- Mg4BeSi5F30 [P1]: DFT-r2SCAN average volume per atom 11 Å³/atom
- Ba3SnTe [Pnma]: DFT-r2SCAN ΔE_f -1.2 eV atom⁻¹